Simulation summary

monoclinic Tl3Ba2NpS6 (thallium barium neptunium sulfide) (space group C2/m, No. 12), 237Np Mössbauer spectrum by r2SCAN+rVV10 -> isomer shift against NpAl2 (Np) -19 mm/s
Rb2CeNpN4 (space group P2/m), 237Np Mössbauer spectrum by r²SCAN -> isomer shift against NpAl2 (Np) -44 mm/s
rhombohedral Li4Pa3NpTe8 (lithium protactinium neptunium telluride) (space group R-3m, No. 166), 237Np Mössbauer spectrum by r2SCAN+rVV10 -> isomer shift against NpAl2 (Np) 26 mm/s
cubic NpAl3 intermetallic (space group Pm-3m, No. 221), 237Np Mössbauer spectrum by r²SCAN -> isomer shift against NpAl2 (Np) 0.00 mm/s
cubic Rb2BiNpO6 (rubidium bismuth neptunium oxide) (space group Fm-3m, No. 225), 237Np Mössbauer spectrum by r²SCAN -> isomer shift against NpAl2 (Np) -79 mm/s, quadrupole coupling (Np) 0.00 mm/s
orthorhombic NaNp2F9 (sodium neptunium fluoride) (space group Pnma, No. 62), 237Np Mössbauer spectrum by r²SCAN -> isomer shift against NpAl2 (Np) -5 mm/s
monoclinic Tl3NpBr6 (thallium neptunium bromide) (space group P21/c, No. 14), 237Np Mössbauer spectrum by r²SCAN -> isomer shift against NpAl2 (Np) 29 mm/s
Pb2NpO5 (space group Immm), 237Np Mössbauer spectrum by r²SCAN -> isomer shift against NpAl2 (Np) -61 mm/s
rhombohedral AlNpO3 (aluminum neptunium oxide) (space group R-3c, No. 167), 237Np Mössbauer spectrum by r²SCAN -> isomer shift against NpAl2 (Np) 34 mm/s
tetragonal Cs2PtNpO6 (cesium platinum neptunium oxide) (space group I4/mmm, No. 139), 237Np Mössbauer spectrum by r²SCAN -> isomer shift against NpAl2 (Np) -52 mm/s
Cs3Pr3NpS8 (space group R-3m), 237Np Mössbauer spectrum by r2SCAN+rVV10 -> isomer shift against NpAl2 (Np) -3 mm/s
orthorhombic TlNpTaO6 (thallium neptunium tantalum oxide) (space group Imma, No. 74), 237Np Mössbauer spectrum by r²SCAN -> isomer shift against NpAl2 (Np) -63 mm/s
monoclinic Ca3NpHf2N6 (calcium neptunium hafnium nitride) (space group C2/m, No. 12), 237Np Mössbauer spectrum by r²SCAN -> isomer shift against NpAl2 (Np) -16 mm/s
rhombohedral Tl4Sc3NpTe8 (thallium scandium neptunium telluride) (space group R-3m, No. 166), 237Np Mössbauer spectrum by r2SCAN+rVV10 -> isomer shift against NpAl2 (Np) 21 mm/s
monoclinic K3Ca2NpO6 (potassium calcium neptunium oxide) (space group C2/m, No. 12), 237Np Mössbauer spectrum by r²SCAN -> isomer shift against NpAl2 (Np) -36 mm/s
monoclinic Ag2ScNpO6 (silver scandium neptunium oxide) (space group P21/c, No. 14), 237Np Mössbauer spectrum by r²SCAN -> isomer shift against NpAl2 (Np) -79 mm/s
AlRhNpO6 (space group P42nm), 237Np Mössbauer spectrum by r²SCAN -> isomer shift against NpAl2 (Np) -58 mm/s
monoclinic Li2AgNpO6 (lithium silver neptunium oxide) (space group C2/m, No. 12), 237Np Mössbauer spectrum by r²SCAN (remark: Its Ag is formally divalent, but has no moment here. Opposed spins weren't tried, and may lie lower and have a far wider gap, so this state and its values may be false) -> isomer shift against NpAl2 (Np) -81 mm/s
tetragonal NpCs2I5Br (space group I4mm, No. 107), 237Np Mössbauer spectrum by r²SCAN -> isomer shift against NpAl2 (Np) 1 mm/s
monoclinic Rb3Sr2NpSe6 (rubidium strontium neptunium selenide) (space group C2/m, No. 12), 237Np Mössbauer spectrum by r2SCAN+rVV10 -> isomer shift against NpAl2 (Np) -12 mm/s
trigonal NaMgNpBr6 (sodium magnesium neptunium bromide) (space group P-31c, No. 163), 237Np Mössbauer spectrum by r²SCAN -> isomer shift against NpAl2 (Np) 29 mm/s
Mn3NpO6F2 (space group C2/m), 237Np Mössbauer spectrum by r²SCAN -> isomer shift against NpAl2 (Np) -53 mm/s
tetragonal Ba4NpN5 (barium neptunium nitride) (space group I4, No. 79), 237Np Mössbauer spectrum by r²SCAN -> isomer shift against NpAl2 (Np) -61 mm/s
monoclinic HgNpP2O8 (space group C2/m, No. 12), 237Np Mössbauer spectrum by r²SCAN -> isomer shift against NpAl2 (Np) -8 mm/s
monoclinic RbNpN2 (rubidium neptunium nitride) (space group C2/m, No. 12), 237Np Mössbauer spectrum by r²SCAN -> isomer shift against NpAl2 (Np) -19 mm/s
tetragonal Li2UNpN4 (lithium uranium neptunium nitride) (space group I-4m2, No. 119), 237Np Mössbauer spectrum by r²SCAN -> isomer shift against NpAl2 (Np) -18 mm/s
CsLiNp2Se4 (space group Cmcm), 237Np Mössbauer spectrum by r2SCAN+rVV10 -> isomer shift against NpAl2 (Np) 25 mm/s
monoclinic K2Li2NpO4 (potassium lithium neptunium oxide) (space group C2/m, No. 12), 237Np Mössbauer spectrum by r²SCAN -> isomer shift against NpAl2 (Np) -8 mm/s
orthorhombic TlCoNpS3 (thallium cobalt neptunium sulfide) (space group Cmcm, No. 63), 237Np Mössbauer spectrum by r²SCAN -> isomer shift against NpAl2 (Np) 3 mm/s
cubic K2BiNpO6 (potassium bismuth neptunium oxide) (space group Fm-3m, No. 225), 237Np Mössbauer spectrum by r²SCAN -> isomer shift against NpAl2 (Np) -79 mm/s, quadrupole coupling (Np) 0.00 mm/s
tetragonal NpOCl3 (space group P42/mnm, No. 136), 237Np Mössbauer spectrum by r2SCAN+rVV10 -> isomer shift against NpAl2 (Np) -31 mm/s
Rb2LiNpS4 (space group P2/m), 237Np Mössbauer spectrum by r2SCAN+rVV10 -> isomer shift against NpAl2 (Np) -19 mm/s